ScY2AlO6 (P-6m2) by r2SCAN+rVV10 => cell volume per atom 12.6 Å^3/atom
L10 platinum manganese, +3% biaxial strain in the (001) plane by DFT (PBEsol) => magnetization M 0.00 μB per atom